With r2SCAN, we obtain for Li3CaTaO5 in Cm a density of 4.84 g cm⁻³ and an energy of cohesion of 5.68 eV per atom.
With r2SCAN, we obtain for LuPaO4 in R-3m (remark: without LO-TO splitting) a highest Γ-point phonon frequency of 625 cm^-1.
With r²SCAN+rVV10, we obtain for S2Br2 in Aea2 a density of 3.25 g cm⁻³, a ΔE vs. competing phases of -22 meV/atom and an energy of cohesion of 2.33 eV per atom.
With r2SCAN, we obtain for LiHg2In2 in I4/mmm (no spin) an enthalpy of formation of -0.1 eV per atom.
Calculations on LiAu3 in I4/mmm with r2SCAN yield a calculated energy band gap of 0.0 eV.
With r2SCAN, we obtain for AgCO2 in C2/m an electronic dielectric constant of 4.16.
Calculations on CaAlSi3 in P3m1 with r2SCAN yield a bulk elastic modulus of 63 GPa.
Calculations on KCu4P2 in R-3m with PBE yield a density of 4.95 g cm⁻³, a ΔE vs. competing phases of -22 meV/atom, an energy of cohesion of 3.35 eV per atom and an electronic DOS g(E_F) of 0.26 per eV per atom.